DFT results

1. tetragonal CdTeMoO6 (space group P-421m, no. 113), 2D sheet, 2 layers: r²SCAN+D3(BJ) energy of cleavage 0.6 J m⁻²
2. rhombohedral graphite (C) (space group R-3m), N substituting for C, under -0.75% of biaxial strain in the (0001) plane, 1.56% N: rev-vdW-DF2 a-axis length 2.447 Å, lattice parameter c 9.936 Å, average nearest-neighbor distance at the 3-coordinate dopant site 1.400 Å, relative variation of the volume per atom -0.243 %
3. geikielite (magnesium metatitanate), (0001) face, 18.7 Å film: HSEsol theoretical direct gap Eg,dir 3.741 eV; vs expt.: bulk MgTiO3 (R-3): band gap = 3.7 eV (298 K)
4. Sc4GaAl3N8 (space group Pm), neutral N vacancy (next to 2 Ga and 4 Sc), 32-atom cell: PBEsol (remark: doubtful) net μ_spin per cell 0.279 Bohr magnetons, largest atomic spin magnetic moment 0.037 Bohr magnetons
5. cubic VNiSi (space group F-43m, no. 216): PBE a-axis length 5.481 Å, density ρ 5.554 g/cc, average distance from each atom to its closest neighbor 2.374 Å, shortest interatomic distance 2.374 Å
6. calcium monosilicide (CaSi), film with its surfaces parallel to the (100) planes, about 11 Å thick: PBEsol electron work function 3.5 eV
7. rhombohedral CdHfCl6 (space group R3, no. 146): HSE06 theoretical direct gap Eg,dir 5.100 eV
8. orthorhombic TbLaTe6 (space group Amm2, no. 38), 2D sheet, 2 layers: PBE+D3(BJ) (remark: not the ground state) magnetization M 0.8 μB per atom
9. SnGeSSe (space group Pm), Ga substituting for Ge (next to 3 S), 1 in 8: r²SCAN+rVV10 energy of substitution 0.2 eV
10. trigonal Ge2SiC (space group P3m1, no. 156), Ga incorporated on the Ge sublattice (Ga_Ge) (next to 1 C), 1 in 18: PBE density of states N(E) averaged over approximately EF ± 0.4 eV 0.165 states/eV per atom
11. cubic ordered HgTe0.75S0.25 (space group P-43m, no. 215): r2SCAN atomic volume 33 Å³ per atom
12. orthorhombic PdNiGeSi(010) surface (space group Pmn21, no. 31), 5.7 Å film: r2SCAN electron work function 4.8 eV
13. monoclinic ordered Sc0.125Al0.875N (space group Cm, no. 8), Hg incorporated on the Al sublattice (Hg_Al) (site 3 of 5), 14.3% Hg: r²SCAN+rVV10 net μ_spin per cell 1 Bohr magnetons, largest atomic spin magnetic moment 0.211 Bohr magnetons
14. orthorhombic SnSeS (space group Imma, no. 74), neutral S-on-Se antisite (S_Se), 24-atom cell: r2SCAN mean radial shift ⟨Δr⟩ of the defect's first neighbours (negative if inward) -0.016 Å, displacement d_max of the most displaced host atom 0.025 Å
15. orthorhombic ordered Ta0.2Nb0.8N (space group Amm2, no. 38), Zr incorporated on the Nb sublattice (Zr_Nb) (site 1 of 4), 12.5% Zr: r2SCAN density of states N(E) averaged over approximately EF ± 0.4 eV 0.206 states/eV per atom
16. monoclinic PtPd2NiSi4 (space group Pm, no. 6), Au incorporated on the Pd sublattice (Au_Pd) (next to 2 Pd, 2 Pt and 6 Si), 25% Au: r²SCAN+rVV10 density of states N(E) averaged over approximately EF ± 0.4 eV 0.280 states/eV per atom
17. orthorhombic ordered GaAs0.2Sb0.8(100) surface (space group Imm2, no. 44), 8.7 Å film: PBE average distance from each atom to its closest neighbor 2.600 Å, slab thickness d between the centres of the outermost atoms 7.193 Å, shortest interatomic distance 2.464 Å
18. AuCuIn8 (space group C222), (010) surface, 11.9 Å film: PBE surface energy γ 0.4 J m⁻²
19. cubic ordered Cs0.25Rb0.75(110) surface (space group Fm-3m, no. 225), 16.0 Å film: PBEsol average distance from each atom to its closest neighbor 4.875 Å, slab thickness d between the centres of the outermost atoms 12.75 Å, shortest interatomic distance 4.829 Å
20. BaZnPF (space group P4/nmm), (100) surface, 8.3 Å film: vdW-DF2 CBM depth below vacuum 2.4 eV
21. monoclinic Sc4In2Al3GaN10 (space group Cm, no. 8): SevenNet-l3i5 (machine-learned potential) atomic volume 11 Å³ per atom
22. hexagonal CaMg2 (space group P63/mmc, no. 194): PBE (remark: doubtful: it includes the strain energy of another functional's geometry) E_f -0.2 eV atom⁻¹; vs expt.: formation enthalpy = -39.4 kJ/mol (Laves phase, 298 K, acid solution calorimetry)
23. monoclinic Ba2SrSi6(010) surface (space group C2/m, no. 12), 6.0 Å film: LDA electron work function 3.3 eV
24. Mg3PSb (space group Cmme): PBEsol E_f -0.4 eV atom⁻¹
25. monoclinic GaAl5(100) surface (space group C2/m, no. 12), 6.0 Å film: PBE density of states N(E) averaged over approximately EF ± 0.2 eV 0.414 states/eV per atom
26. rhombohedral CsGeBr3 (space group R3m), Ga substituting for Ge, 1 in 7: PBEsol a-axis length 7.726 Å, lattice parameter c 9.530 Å, average nearest-neighbor distance at the 6-coordinate dopant site 2.740 Å, relative variation of the volume per atom -1.446 %
27. MoP (space group P-6m2), (11-20) surface, 8.0 Å film: PBEsol density of states N(E) averaged over approximately EF ± 0.2 eV 0.919 states/eV per atom
28. Sb4Se3Te3 (space group C2/m): MACE-MPA-0 (machine-learned potential) (remark: without LO-TO splitting) highest phonon wavenumber at q = 0 (without LO–TO splitting) 187 cm⁻¹
29. SnCuO2 (space group P4mm): PBE+D3(BJ) a-axis length 3.830 Å, lattice parameter c 4.241 Å, density ρ 5.718 g/cc, average distance from each atom to its closest neighbor 2.025 Å, mean interlayer spacing ⟨d⟩ 4.241 Å
30. orthorhombic ordered Ta0.5Nb0.5P (space group Pmm2, no. 25): PET-OMAD-S (machine-learned potential) (remark: without LO-TO splitting) highest phonon wavenumber at q = 0 (without LO–TO splitting) 387 cm⁻¹
31. monoclinic Co6Pd (space group C2/m, no. 12): PBE E_f 0.1 eV atom⁻¹
32. cubic AuLiZn2 (space group Fm-3m, no. 225), neutral Au-on-Li antisite (Au_Li), 32-atom cell: PBE+D3(BJ) density of states N(E) averaged over approximately EF ± 0.4 eV 0.270 states/eV per atom